Simulation summary

transition-state theory on optB88-vdW//r2SCAN+rVV10 predicts that the reaction Hf(MeCp)2Me(OMe) → Hf(MeCp)2(OMe)* + Me* (Hf(MeCp)2Me(OMe) = methoxo(methyl)bis(methylcyclopentadienyl)hafnium) at a full inhibitor layer of (dimethylamino)trimethylsilane (bound by SiMe3(NMe2) → SiC5H14N* + ½ H2; 2.0 per nm²) on bare W(110) slab (1.48 nm² supercell, gas pressure 10 Pa) (remark: not checked against measurements; an unconfirmed saddle; the inhibitors move aside, over an unknown barrier; with estimated vibrations) has a log10(k/s⁻¹) from the adsorbed state at 250 °C of -6.0.
CCSD(T)//ωB97X-D3(BJ) gives the gas-phase dissociative electron attachment e⁻ + ZnMeEt → ZnMe + C2H5⁻ (remark: not checked against measurements) a thermochemical threshold E_th(0 K) of 3.23 eV.
DD-PBE0 gives one H2O molecule incorporated in a-Ga2O3 (intact or as two OH groups) (at a site beside a void where it rests at charge 0 as two hydroxyls, with O bonded to Ga at 1.89 Å, Ga at 1.92 Å, and O bonded to Ga at 1.93 Å, Ga at 2.14 Å) (remark: a learned potential made the glass; not checked against measurements, and a related check on crystals missed; one site in one model) a total energy of the two-hydroxyl configuration minus that of the molecular configuration of -0.97 eV.
GGA-PBEsol gives Si at a substitutional site (Si_Nb) in body-centered cubic Nb (remark: this method makes the host too soft in shear; this method missed its lab check) a formation energy relative to the unstrained crystal at -1.5% hydrostatic volume strain of -94 meV, a formation energy relative to the unstrained crystal at +1.5% hydrostatic volume strain of 90 meV, a ΔE_f at -2% biaxial strain in the (110) plane of -70 meV, a ΔE_f at +2% biaxial strain in the (110) plane of 64 meV, a ΔE_f at -1% strain under uniaxial stress along [100] of -23 meV and a ΔE_f at +1% strain under uniaxial stress along [100] of 14 meV.
LAK + Boltzmann transport with a constant mean free path gives ThCr2Si2-type SrPd2Sb2 (relaxed using the r2SCAN functional) (remark: the same calculation in r2SCAN missed its lab check) an ordinary R_H at 295 K (H ∥ a, low-field limit, negative if electron-like) of 1.01 ×10⁻¹⁰ m³/C, a weak-field ordinary Hall constant at 295 K for a c-axis field (positive if hole-like) of -0.751 ×10⁻¹⁰ m³/C and a direction-averaged ordinary low-field Hall coefficient R_H at 295 K (negative for electrons) of 0.420 ×10⁻¹⁰ m³/C.
LDA predicts that rutile TiO2 with 4 Ti replaced by Mg and 8 by Ta in a supercell of 12 formula units (most stable of the configurations tested, unstressed P42/mnm structure) (remark: not checked against measurements) has a calculated bandgap energy of 2.92 eV.
scalar-relativistic Hartree-Fock predicts that an isolated neutral Pt–Pt atom pair (most stable electronic state found, E = 0 for the dissociated atoms) (remark: not checked against measurements; lacks spin-orbit coupling, which matters here) has an interatomic potential at 2 Å of 2.510 eV and an interatomic potential at 2.2 Å of 0.443 eV.
ωB97M-V/C-PCM//B3LYP-D4 gives Si-Si scission by H3PO4(aq) (Si model cluster: Si(OH)3-SiH3) (associative pathway, 3 additional explicit waters, etchant concentration 1 mol/L) (remark: this method missed its lab check; in ωB97M-V/SMD it lies below a neighboring minimum, so is no barrier from that side; the vibrations don't confirm a saddle) a Gibbs energy of activation Δ‡G for TS1 measured from the isolated reactants (formation of the Si-O bond, 25 °C) of 46.2 kJ/mol.
PBEsol on rescaled r2SCAN geometries gives cleavage along a (0001) plane decorated with C interstitials in Ru (P6_3/mmc) (carbon sheet concentration 3.95/nm², equivalent to 1 in every 4 primitive planar cells, neutral supercell, split at an interlayer distance of 2.13 Å) (remark: not checked against measurements) a rigid ΔW_sep per C atom (doped minus pure crystal) of -0.66 eV, a maximum traction under rigid separation (estimated at the r2SCAN peak-traction opening) of 44.1 GPa and a relative change in cohesive strength vs. the pure crystal (estimated at the r2SCAN peak-stress separation) of 4.7 %.
binary-encounter-Bethe (BEB) theory on Hartree-Fock orbitals with an ωB97M-V threshold gives gaseous SiMe2(tBu) (name: (tert-butyl)dimethylsilicon) (remark: not checked against measurements) a maximum total ionisation cross section by electron impact of 20.1 Å² and an electron energy at the ionization cross section maximum of 70 eV.
HSE gives Cr on the Al site (Cr_Al) in α-Al2O3 (remark: this method missed its lab check) a lowest stable net charge of -2 e.
r²SCAN gives an unsupported 1.84-nm-thick nanosheet with (010) faces, made of NiSi (Pnma) (11 layers of atoms, upper face decorated with ordered nitrogen adatoms at an areal density of 3.5 nm⁻²) (remark: this method missed its lab check on elements' work functions) a mean work function φ (upper and lower surfaces) of 4.75 eV.